Computed values

ruthenium (Ru) [Fm$\bar{3}$m, No. 225], Ta_Ru at the (111) CTB | DFT-r2SCAN | QTAIM charge of Ta in the site adjacent to the fault plane: 1.41 e | d$_{NN}$(Ta), site closest to fault plane: 2.696 Å | QTAIM charge of Ta at a site remote from the fault: 1.39 e | Ta nearest-neighbour distance far from the fault plane: 2.714 Å | relaxation volume Ω$_{rel}$ in the bulk-like region distant from the fault: 4.3 Å^3
NiAl [Pm-3m], Ta migration by the vacancy mechanism, on Ni's site, paired with a vacancy of Ni | DFT-r2SCAN | Bader charge on Ta in the most stable configuration: -1.48 e | magnetic moment of the tantalum atom in the minimum-energy configuration: 0.65 Bohr magnetons | relaxation volume Ω$_{rel}$ of the lowest-energy state: 9.3 Å^3 | shortest Ta-Al distance in the lowest-energy state: 2.60 Å | shortest Ta-Ni distance in the lowest-energy state: 2.84 Å
amorphous SiO$_2$ with a surface OH density of 4.1 nm⁻², Ta atom (in Cl3Ta; bonded to 3 Cl, and to 2 O of the surface) of the adsorbed product of the step O-H* + O-TaCl4* → (O)2TaCl3* + HCl (earlier: TaCl5 binds at O-H and loses Cl as HCl), surface coverage 0.69 nm⁻² | r²SCAN on r²SCAN+rVV10 geometries (remark: one small patch, and a learned potential made the glass; the surface is metastable, as it has a lower form; the product may have lower forms) | initial-state Bader charge of Ta (no core hole): 2.70 e | Q$_{Bader}$ of Ta (final state, incl. core-hole charge): 2.48 e | core-hole-induced increase in the adsorbate's Bader electron count (overestimates CT): 0.50
one Ta atom on free-standing pristine monolayer 1T-PtSe2, where it lands | r²SCAN+rVV10 | Bader charge of Ta: 1.88 e | shortest tantalum–selenium distance: 2.44 Å | shortest tantalum–platinum distance: 2.48 Å
single Ta atom on suspended 1H-MoS$_2$ monolayer with three S-column vacancies surrounding a single ring, at the relaxed adatom position | r²SCAN+rVV10 | Bader charge of Ta: 0.81 e | Hirshfeld spin moment of Ta: 0.03 Bohr magnetons | total spin moment M$_{tot}$: 1 Bohr magnetons | shortest tantalum–molybdenum distance: 2.54 Å | shortest tantalum–sulfur distance: 2.63 Å
Ta adatom on a free-standing h-BN monolayer with a 21.8° 5-7 grain boundary with B-B bonds, relaxed adsorption geometry, approach from above | r²SCAN+rVV10 | Bader charge of Ta: 1.19 e | Hirshfeld spin moment of Ta: 1.17 Bohr magnetons | total spin moment M$_{tot}$: 1 Bohr magnetons | shortest tantalum–nitrogen distance: 1.96 Å | shortest tantalum–boron distance: 2.06 Å
iridium (Ir) [Fm$\bar{3}$m, No. 225], Ta_Ir at the (111) CTB | DFT-r2SCAN | QTAIM charge of Ta in the site adjacent to the fault plane: 1.75 e | d$_{NN}$(Ta), site closest to fault plane: 2.712 Å | QTAIM charge of Ta at a site remote from the fault: 1.76 e | Ta nearest-neighbour distance far from the fault plane: 2.712 Å | relaxation volume Ω$_{rel}$ in the bulk-like region distant from the fault: 2.8 Å^3
distorted, bare (100) slab of cubic TaN, surface Ta atom (bonded to 5 N, and to O of the adsorbate; 0.6 Å below the adsorbate-free surface's top heavy atom) beside reacted CO (turned into CNO (with N from the slab, on Ta)), surface coverage 0.65 nm⁻² | r²SCAN on r²SCAN+rVV10 geometries (remark: the thin slab distorts; the surface is metastable, as it has a lower form; includes a rearrangement of the slab; other products may be lower) | initial-state Bader charge of Ta (no core hole): 1.83 e | Q$_{Bader}$ of Ta (final state, incl. core-hole charge): 1.33 e
adsorbate-free Mo(110), Ta atom (in C8H24N4Ta; bonded to 4 N, and to Mo of the surface) of the adsorbed product of the step Ta(NMe2)5 → Ta(NMe2)4* + NMe2*, surface coverage 0.89 nm⁻² | r²SCAN on r²SCAN+rVV10 geometries (remark: the product may have lower forms) | initial-state Bader charge of Ta (no core hole): 1.92 e | Q$_{Bader}$ of Ta (final state, incl. core-hole charge): 1.41 e | core-hole-induced increase in the adsorbate's Bader electron count (overestimates CT): 1.21
gaseous tantalum pentabromide (TaBr5), Ta atom (bonded to 5 Br), in the isolated-molecule limit | r²SCAN on r²SCAN+rVV10 geometries | initial-state Bader charge of Ta (no core hole): 2.20 e | Q$_{Bader}$ of Ta (final state, incl. core-hole charge): 1.80 e
bare Si(100), with buckled dimers (p(2×2)), Ta atom (in Cl4Ta; bonded to 4 Cl, and to Si of the surface) of reacted TaCl5 (split into Cl4Ta (on Si) and Cl (on Si)), coverage 0.85 per nm² | r²SCAN on r²SCAN+rVV10 geometries (remark: other products may be lower) | initial-state Bader charge of Ta (no core hole): 1.88 e
one Ta atom on a substrate-free 1T-TiS$_2$ single layer with an isolated S vacancy in the upper atomic plane of S, adsorbed from below | r²SCAN+rVV10 (remark: the atom pulls one of the sheet's from its place) | Bader charge of Ta: 1.05 e | shortest tantalum–sulfur distance: 2.28 Å | shortest tantalum–titanium distance: 2.82 Å
cassiterite (tin dioxide), N on the O site neighboring Ta on the Sn site (NO–TaSn), charge 0, atom: Ta with 1 N at 1.89 Å and 5 O at 2.01 to 2.15 Å, part of the defect | DFT-r2SCAN | ground-state partial charge on tantalum from Bader analysis: 2.86 e
(111)-oriented CoSi$_2$ with a bare surface ending in the atomic planes Si, Co, Si, Ta atom (bonded to 5 N) of intact adsorbed Ta(NMe2)5, surface coverage 0.91 nm⁻² | r²SCAN on r²SCAN+rVV10 geometries (remark: at best metastable, as a reacted form is lower) | initial-state Bader charge of Ta (no core hole): 2.51 e | Q$_{Bader}$ of Ta (final state, incl. core-hole charge): 2.10 e | core-hole-induced increase in the adsorbate's Bader electron count (overestimates CT): 0.80
adsorbate-free Rh(111), Ta atom (in C8H24N4Ta; bonded to 4 N, and to Rh of the surface) of reacted Ta(NMe2)5 (split into C8H24N4Ta (on Rh) and C2H6N (on Rh)), surface coverage 1.01 nm⁻² | r²SCAN on r²SCAN+rVV10 geometries (remark: other products may be lower) | initial-state Bader charge of Ta (no core hole): 2.21 e | Q$_{Bader}$ of Ta (final state, incl. core-hole charge): 1.75 e | core-hole-induced increase in the adsorbate's Bader electron count (overestimates CT): 1.15
adsorbate-free Ta(110), surface Ta atom (bonded to H and 10 Ta, and to S of the adsorbate; 0.1 Å above the adsorbate-free surface's top heavy atom) beside reacted EtSH (split into C2H5S (on Ta) and H (on Ta)), surface coverage 0.81 nm⁻² | r²SCAN on r²SCAN+rVV10 geometries (remark: other products may be lower) | initial-state Bader charge of Ta (no core hole): 0.34 e | Q$_{Bader}$ of Ta (final state, incl. core-hole charge): -0.37 e
single Ta atom on unsupported 1H-phase WSe$_2$ monolayer with one substitutional O at an upper-face Se site, relaxed adsorption geometry, approach from above | r²SCAN+rVV10 | Bader charge of Ta: 1.28 e | Hirshfeld spin moment of Ta: 1.11 Bohr magnetons | total spin moment M$_{tot}$: 1 Bohr magnetons | shortest tantalum–oxygen distance: 1.86 Å | shortest tantalum–tungsten distance: 2.54 Å | shortest tantalum–selenium distance: 2.56 Å
TaN(001)/a-SiO$_2$/TaN(001) stack with 4.0 extra O atoms per nm², Ta atom (bonded to 5 N at 2.08 to 2.24 Å; in the electrode's outer plane) in a stack | DFT-r2SCAN (remark: one small model of the interface) | ground-state atoms-in-molecules (AIM) charge on Ta: 1.96 e
additional tantalum atom in the amorphous MoN matrix, largest-void insertion with ionic relaxation, mean of the per-site values | DFT-r2SCAN (remark: a learned potential made the glass) | q$_{Bader}$(Ta) at the lowest-barrier saddle point: 1.98 e | atomic volume of Ta from Bader analysis, saddle point of the easiest hop: 11.5 Å^3 | on-site magnetic moment of tantalum at the saddle point of the lowest-activation-energy hop: 0.0 Bohr magnetons | nearest-neighbour distance of Ta at the saddle point of the lowest-barrier hop: 2.00 Å
additional tantalum atom in the amorphous Ta$_4$N$_5$ matrix, largest-void insertion with ionic relaxation, mean of the per-site values | DFT-r2SCAN (remark: a learned potential made the glass) | q$_{Bader}$(Ta) at the lowest-barrier saddle point: 1.75 e | atomic volume of Ta from Bader analysis, saddle point of the easiest hop: 13.2 Å^3 | on-site magnetic moment of tantalum at the saddle point of the lowest-activation-energy hop: 0.0 Bohr magnetons | nearest-neighbour distance of Ta at the saddle point of the lowest-barrier hop: 1.99 Å
niobium (Nb) [Im$\bar{3}$m, No. 229], Ta_Nb at the (112) CTB, laterally displaced from the ideal structure | DFT-r2SCAN | QTAIM charge of Ta in the site adjacent to the fault plane: -0.19 e | d$_{NN}$(Ta), site closest to fault plane: 2.812 Å | QTAIM charge of Ta at a site remote from the fault: -0.20 e | Ta nearest-neighbour distance far from the fault plane: 2.867 Å | relaxation volume Ω$_{rel}$ in the bulk-like region distant from the fault: 0.0 Å^3
Ta at an Ti site in a-TiSi, sample mean, one value per site | DFT-r2SCAN (remark: a learned potential made the glass) | Bader charge of Ta: 0.64 e | Bader volume of Ta: 16.8 Å^3 | local moment on the Ta atom: 0.0 Bohr magnetons | nearest-neighbour distance from Ta: 2.59 Å
one Ta atom on a substrate-free 1T-PtS$_2$ single layer with an isolated S vacancy in the upper atomic plane of S, relaxed adsorption geometry, approach from above | r²SCAN+rVV10 | Bader charge of Ta: 2.00 e | Hirshfeld spin moment of Ta: 0.06 Bohr magnetons | total spin moment M$_{tot}$: 1 Bohr magnetons | shortest tantalum–platinum distance: 2.38 Å | shortest tantalum–sulfur distance: 2.43 Å
4H-silicon carbide, Ta interstitial defect (Ta$_{\mathrm{i}}$), 4H polytype, charge -1, atom: Ta with 6 C at 2.21 to 2.38 Å and 6 Si at 2.27 to 2.41 Å, part of the defect | DFT-r2SCAN | ground-state partial charge on tantalum from Bader analysis: 0.35 e
titanium disilicide (TiSi$_2$) [Fddd, No. 70], Ta on the Si site (TaSi) | DFT-r2SCAN | Bader charge on Ta: 0.39 e | atomic magnetic moment of tantalum: 0.0 Bohr magnetons | relaxation volume ΔV$_{rel}$: 8.4 Å^3 | closest Ta-Ti contact: 2.62 Å | closest Ta-Si contact: 2.64 Å
copper (Cu) [Fm$\bar{3}$m, No. 225], Ta_Cu at the unstable stacking fault along the 1/6[11$\bar{2}$] slip path on (111) | DFT-r2SCAN | QTAIM charge of Ta in the site adjacent to the fault plane: 1.19 e | d$_{NN}$(Ta), site closest to fault plane: 2.546 Å | QTAIM charge of Ta at a site remote from the fault: 1.18 e | Ta nearest-neighbour distance far from the fault plane: 2.582 Å | relaxation volume Ω$_{rel}$ in the bulk-like region distant from the fault: 7.9 Å^3
additional tantalum atom in the amorphous TaN matrix, largest-void insertion with ionic relaxation, mean of the per-site values | DFT-r2SCAN (remark: a learned potential made the glass) | Q$_B$(Ta), relaxed site: 1.60 e | volume enclosed by the zero-flux surfaces around Ta at its equilibrium site: 13.2 Å^3 | μ(Ta) at the equilibrium site: 0.0 Bohr magnetons | nearest-neighbor distance of Ta in the relaxed structure: 2.05 Å
CuAl2 [I4/mcm], Ta on Al's site | DFT-r2SCAN | Bader charge on Ta: 0.10 e | atomic magnetic moment of tantalum: 0.0 Bohr magnetons | relaxation volume ΔV$_{rel}$: 1.3 Å^3 | closest Ta-Al contact: 2.66 Å | closest Ta-Cu contact: 2.70 Å
single Ta atom on unsupported 1H-phase WS$_2$ monolayer with one substitutional O at an upper-face S site, adsorbed from below | r²SCAN+rVV10 | Bader charge of Ta: 0.92 e | Hirshfeld spin moment of Ta: 2.85 Bohr magnetons | total spin moment M$_{tot}$: 5 Bohr magnetons | shortest tantalum–sulfur distance: 2.39 Å | shortest tantalum–tungsten distance: 3.06 Å
TaN(001)/a-HfO$_2$/TaN(001) stack with 4.8 extra O atoms per nm², Ta atom (bonded to 5 N at 1.98 to 2.40 Å and 1 O at 2.23 Å; 2.0 Å from the defect's centre; in the electrode's outer plane) at an O vacancy (2.0 Å into the amorphous HfO2 from the electrode's outer plane) in a stack | DFT-r2SCAN (remark: one small model of the interface; the stack has a lower, rebuilt form; includes a wider rearrangement of the stack; atoms move off their sites; a lower structure may be missing) | ground-state atoms-in-molecules (AIM) charge on Ta: 2.02 e
TiN(001)/a-Ta$_2$O$_5$/TiN(001) stack with 5.2 extra O atoms per nm², Ta atom (bonded to 6 O at 1.86 to 2.14 Å; 3.6 Å into the amorphous Ta2O5 from the electrode's outer plane) in a stack | DFT-r2SCAN (remark: one small model of the interface) | ground-state atoms-in-molecules (AIM) charge on Ta: 3.03 e
hafnium nitride (HfN) [Fm$\bar{3}$m, No. 225], Ta interstitial defect (Ta$_{\mathrm{i}}$) | DFT-r2SCAN | Bader charge on Ta: 0.66 e | atomic magnetic moment of tantalum: 0.0 Bohr magnetons | relaxation volume ΔV$_{rel}$: 29.2 Å^3 | closest Ta-N contact: 2.04 Å | closest Ta-Hf contact: 2.30 Å